r2SCAN+rVV10 predicts that one CO molecule in amorphous TiSi2O6 (at one cell's bottleneck, in a ring of 3 Ti, 4 Si and 7 O atoms, centred 1.93 Å from the nearest atom of the undisturbed glass, closest contact C to O 2.40 Å, at the transition state) (remark: a learned potential made the glass) has a highest harmonic vibrational wavenumber of the guest in the rigid glass of 2160 cm⁻¹, a guest harm. vib. freq. (2nd highest, glass fixed) of 290 cm⁻¹, an ω_harm of the guest (3rd highest mode, fixed host) of 250 cm⁻¹, a guest harm. vib. freq. (4th highest, glass fixed) of 140 cm⁻¹ and a guest harm. vib. freq. (5th highest, glass fixed) of 90 cm⁻¹.
rev-vdW-DF2 gives the reaction HfCpCl* → Hf(Cp)* + Cl* on Hf/N-terminated HfN(100) (remark: this method missed its lab check) an E_a from the adsorbed reactant of 1.19 eV.